## W in Im-3m, #229, under uniaxial tension along [110], all other stress components relaxed
r²SCAN results
remark: past the first instability in r2SCAN
spacing of the W-W neighbours stretched most by the load at 22.5% strain in tension: 3.134 Å
spacing of the W-W neighbours stretched most by the load at 25% strain in tension: 3.179 Å
spacing of the W-W neighbours stretched most by the load at 27.5% strain in tension: 3.224 Å
spacing of the W-W neighbours stretched most by the load at 30% strain in tension: 3.269 Å
spacing of the W-W neighbours stretched most by the load at 32.5% strain in tension: 3.316 Å
spacing of the W-W neighbours stretched most by the load at 35% strain in tension: 3.363 Å